- Ba4NiSbO8 (Cmmm), neutral O vacancy (next to 1 Sb), 28-atom cell: LDA+U (remark: doubtful: the moment doesn't fit the electron count, so bands are partly filled on this k-mesh) calculated widest gap near the Fermi level 0.670 eV, calculated gap between filled and empty levels 0.000 eV
- Ti2Ir3Rh3 (P-6m2), point defect Mn_Ti (site 2 of 2), 1 in 6: DFT (PBEsol) density of states within about 0.4 eV of the Fermi level 0.822 states/eV per atom, spin polarisation near the Fermi level 1.74 %, net spin moment of the cell 1.537 μB, largest spin moment on one atom 2.175 μB
- Sc5Bi2Sb2Te (C2/m): MACE-MPA-0 (machine-learned potential) transverse speed of sound in a polycrystal 2.473 km/s, elastic Debye temperature 274.5 K
- M'-GdTaO4, point defect Re_Ta, 1 in 4: DFT (PBEsol) substitution energy 5.84 eV
- BaN6 (P21/m), (010) surface plane, 4.3 Å film: HSE06 hybrid DFT ionization potential 6.47 eV
- Rh5PtAl6 (Cmmm), neutral point defect V_Rh (site 3 of 3), 36-atom cell: r2SCAN meta-GGA density of states within about 0.4 eV of the Fermi level 0.298 states/eV per atom
- L21 TiCu2Al, point defect Hf_Cu, 1 in 16: HSE06 hybrid DFT density of states within about 0.4 eV of the Fermi level 0.392 states/eV per atom
- Zr4TaN4 (I4/m), (001) surface plane, 4.6 Å film: optPBE-vdW work function 3.18 eV